Calculated properties

crystal  symmetry  case  theory  ionization potential [eV]
(100) GeSc2SeTe3 surface  Imm2  8.7 Å thick film  GGA-PBE  4.7
(11-20) B2NP surface  P3m1  10.1 Å thick film  GGA-PBE  4.5
Li2HfF6 (lithium hexafluorohafnate)  P-31m  (10-10) face, 17.2 Å thick film  GGA-PBE  8.7
BaHfCCl  R3m  (11-20) surface, 7.1 Å film  GGA-PBE  1.9